Compound; Space group; System; Theory; Remark; Specific surface energy [J m⁻²]
Pt2Si3; P63/mmc; (0001) surface, 18.2 Å film; DFT-PBE; -; 1.11
PdNi(11-20); P-6m2, hexagonal; 5.4 Å thick layer; DFT-PBE; -; 1.62
ZrTiSi2; Pmc21; (010) surface, 10.3 Å film; DFT-PBEsol; -; 2.53
IrCo2Ga3(110); P4/mmm, tetragonal; 4.1 Å thick layer; PET-OMat-S (machine-learned potential); -; 1.38
WTiIr2O8(001); Immm, orthorhombic; 9.8 Å thick layer; DFT-PBE; -; 0.80
LaTaO4 (lanthanum tantalate); I-4m2, tetragonal; (100) facet, 10.0 Å thick layer; DFT-PBEsol; -; 0.62
NiSi2 (nickel disilicide); Fm-3m, cubic; (111) facet, 9.3 Å thick layer; DFT-PBE; doubtful: it includes the strain energy of another functional's geometry; 1.03
L12 AuCu3(111); Pm-3m, cubic; 4.3 Å thick layer; revPBE; doubtful: the k-mesh, or the interpolation on it, may be too coarse; 1.24
CaHfO2F2(11-20); R3m, rhombohedral; 7.4 Å thick layer; DFT-PBE; doubtful: it includes the strain energy of another functional's geometry; 0.70
BeZnO2; I-42d; (110) surface, 9.1 Å film; DFT-PBEsol; doubtful: it includes the strain energy of another functional's geometry; 1.23
ScTaO4; I41md; (110) surface, 9.5 Å film; DFT-PBEsol; -; 1.10
alpha-magnesium hydride(001); P42/mnm, tetragonal; 9.0 Å thick layer; PET-OMat-S (machine-learned potential); -; 0.67
AlBAs2(11-20); R3m, rhombohedral; 16.4 Å thick layer; PET-OMAD-S (machine-learned potential); -; 0.53
TiSi (titanium monosilicide); P63/mmc, hexagonal; (10-10) facet, 5.9 Å thick layer; DFT (r2SCAN); doubtful: it includes the strain energy of another functional's geometry; 1.44
CsRbO2(100); Imm2, orthorhombic; 6.3 Å thick layer; DFT-PBEsol; -; 0.41
CuCoAl2(110); P4/mmm, tetragonal; 6.0 Å thick layer; MACE-MPA-0 (machine-learned potential); -; 1.50